Simulation summary

CaNi<sub>2</sub>Si<sub>2</sub> (I4/mmm) by r2SCAN + spin-orbit coupling (remark: not checked against measurements) → total Fermi surface area, summed over both spins 32.1 Å⁻², v<sub>F</sub> (Fermi-surface average) 5.82 ×10⁵ m/s, DOS at E<sub>F</sub> 0.541 states/(eV atom)
Rh<sub>2</sub>As (Fm-3m) by TASK (remark: not checked against measurements) → total Fermi surface area, summed over both spins 29.6 Å⁻², v<sub>F</sub> (Fermi-surface average) 8.74 ×10⁵ m/s, DOS at E<sub>F</sub> 0.331 states/(eV atom)
LiB (lithium monoboride) (P6<sub>3</sub>/mmc) by r2SCAN + spin-orbit coupling (remark: not checked against measurements; the lattice has imaginary phonons at 295 K in one or more functionals) → total Fermi surface area, summed over both spins 17.4 Å⁻², v<sub>F</sub> (Fermi-surface average) 8.58 ×10⁵ m/s, DOS at E<sub>F</sub> 0.177 states/(eV atom)
B20 PtAl (P2<sub>1</sub>3) by HSE06 (remark: not checked against measurements) → total Fermi surface area, summed over both spins 7.86 Å⁻², v<sub>F</sub> (Fermi-surface average) 7.01 ×10⁵ m/s, DOS at E<sub>F</sub> 0.120 states/(eV atom)
ZrIr (Cmcm) by HSE06 (remark: not checked against measurements) → total Fermi surface area, summed over both spins 16.6 Å⁻², v<sub>F</sub> (Fermi-surface average) 7.23 ×10⁵ m/s, DOS at E<sub>F</sub> 0.282 states/(eV atom)
hexagonal dipalladium silicide by HSE06 (remark: not checked against measurements) → total Fermi surface area, summed over both spins 16.1 Å⁻², v<sub>F</sub> (Fermi-surface average) 9.11 ×10⁵ m/s, DOS at E<sub>F</sub> 0.160 states/(eV atom)
cubic Laves phase Al<sub>2</sub>Lu (Fd-3m) by r²SCAN (remark: not checked against measurements) → total Fermi surface area, summed over both spins 21.7 Å⁻², v<sub>F</sub> (Fermi-surface average) 5.44 ×10⁵ m/s, DOS at E<sub>F</sub> 0.560 states/(eV atom)
Li2RhGa (F-43m) by RPBE (remark: not checked against measurements) → total Fermi surface area, summed over both spins 30.6 Å⁻², v<sub>F</sub> (Fermi-surface average) 7.95 ×10⁵ m/s, DOS at E<sub>F</sub> 0.342 states/(eV atom)
hexagonal molybdenum monophosphide by RPBE (remark: not checked against measurements) → total Fermi surface area, summed over both spins 27.0 Å⁻², v<sub>F</sub> (Fermi-surface average) 6.53 ×10⁵ m/s, DOS at E<sub>F</sub> 0.409 states/(eV atom)
CrB-type yttrium monosilicide by TASK (remark: not checked against measurements) → total Fermi surface area, summed over both spins 16.8 Å⁻², v<sub>F</sub> (Fermi-surface average) 5.73 ×10⁵ m/s, DOS at E<sub>F</sub> 0.419 states/(eV atom)
Al<sub>6</sub>Re (Cmcm) by r2SCAN + spin-orbit coupling (remark: not checked against measurements) → total Fermi surface area, summed over both spins 10.5 Å⁻², v<sub>F</sub> (Fermi-surface average) 5.87 ×10⁵ m/s, DOS at E<sub>F</sub> 0.202 states/(eV atom)
γ-titanium monoaluminide by TASK (remark: not checked against measurements) → total Fermi surface area, summed over both spins 33.3 Å⁻², v<sub>F</sub> (Fermi-surface average) 5.09 ×10⁵ m/s, DOS at E<sub>F</sub> 0.698 states/(eV atom)
SrAg<sub>2</sub>Si<sub>2</sub> (I4/mmm) by PBEsol (remark: not checked against measurements) → total Fermi surface area, summed over both spins 20.2 Å⁻², v<sub>F</sub> (Fermi-surface average) 8.87 ×10⁵ m/s, DOS at E<sub>F</sub> 0.280 states/(eV atom)
PdAl2 (Fm-3m) by PBEsol (remark: not checked against measurements) → total Fermi surface area, summed over both spins 39.1 Å⁻², v<sub>F</sub> (Fermi-surface average) 11.2 ×10⁵ m/s, DOS at E<sub>F</sub> 0.384 states/(eV atom)
MgAu<sub>2</sub>Ga (P6<sub>3</sub>/mmc) by LAK (remark: not checked against measurements) → total Fermi surface area, summed over both spins 21.6 Å⁻², v<sub>F</sub> (Fermi-surface average) 12.5 ×10⁵ m/s, DOS at E<sub>F</sub> 0.203 states/(eV atom)
ScNi (Pm-3m) by LAK (remark: not checked against measurements) → total Fermi surface area, summed over both spins 42.8 Å⁻², v<sub>F</sub> (Fermi-surface average) 6.38 ×10⁵ m/s, DOS at E<sub>F</sub> 0.655 states/(eV atom)